tetragonal yttrium scandium antimonide YScSb (100) (P4/nmm, No. 129) (8.6 Å film) was studied in r2SCAN+SOC, where its WF equals 3.52 eV. A (10-10) film of Mg3La3PdIn2 (about 13 Å thick (on the ordered crystal's own axes), with Sn for the outermost In) was studied in r²SCAN, where its WF equals 2.96 eV. Within r²SCAN, the (100) surface of YScTe (P4/nmm) (8.4 Å film) is found to have a WF of 3.42 eV. The (10-10) surface of Ti6PtTe2 (P-62m) (18.7 Å film) was studied in HSE, where its WF equals 3.83 eV. orthorhombic yttrium palladium germanide Y₂PdGe (010) (Amm2, No. 38) (7.7 Å film) was studied in HSE12, where its WF equals 3.37 eV. Within HSE, orthorhombic intermetallic Mg₂In₅Bi (100) (Pbam, No. 55) (10.2 Å film) (remark: doubtful: the cells may differ in a second way, such as a distortion that only some of them made, so their differences needn't come from the stated change) is found to have a WF of 3.86 eV. tetragonal iridium palladium germanide IrPdGe (100) (P4/nmm, No. 129) (3.8 Å film) was studied in r²SCAN, where its WF equals 5.02 eV. Within r²SCAN, the (101) surface of La3Zn2 (I4/mmm) (11.0 Å film) is found to have a WF of 3.16 eV.